DFT results

| compound | space group | functional | result |
|---|---|---|---|
| hexagonal MgGa | P-6m2 | WC | density of states within about 0.2 eV of the Fermi energy 0.371 states/eV per atom; ⟨vF⟩ 12.28 10⁵ m/s; intraband plasma frequency ωp (isotropic average) 9.464 eV; intraband plasma frequency ωp (E ∥ ab) 9.783 eV; Drude ħω_p (c-axis component) 8.789 eV; mean ρ0 × λ over crystal directions 7.575 10⁻¹⁶ Ω m² |
| monoclinic BaSr2Zn3O6 | C2 | AM05 | calculated band-gap energy 2.32 eV |